Computed values

crystal; space group; system; functional; result
B4 La1 W1; Cmmm, No. 65; -; r2SCAN; bulk modulus 198 GPa
Ca2 O6 Sm1 Ta1; P2_1, No. 4; temperature: 300; Boltzmann equation in r2SCAN; "mean lattice thermal conductivity in r2SCAN at 300 K 1.9 W/(m K); lattice thermal conductivity in its worst direction at 300 K by the Boltzmann equation in r2SCAN 1.80 W/(m K); ratio of the best direction's lattice thermal conductivity to the worst's at 300 K by the Boltzmann equation in r2SCAN 1.12; mean width of the phonons, as a share of their frequency, in r2SCAN at 300 K 4.6 %; share of the lattice thermal conductivity that is tunnelling between modes at 300 K by the Boltzmann equation in r2SCAN 30.99 %"
F3 Pb1 Tl1; Pnma, No. 62; -; an optimally tuned hybrid (PBE-based); "tuned share of exact exchange at short range 34.9 %; spread of the Wannier function that it's tuned on 2.01 Å²"
Al2 Bi1 In1 Sb2(100) surface; I-4m2, No. 119; -; r2SCAN+rVV10; surface energy 0.63 J/m²